First-principles data

HSE06 gives NiVSbO₆ (Cc) (remark: not the ground state) a calculated band gap of 2.45 eV.